Calculated properties

formula	symmetry	theory	elastic shear modulus [GPa]	Young's modulus E [GPa]
Ti5PtZn2	P-4m2	r2SCAN meta-GGA	65	168
monoclinic Ni9IrPt2	C2/m, no. 12	r2SCAN meta-GGA	101	264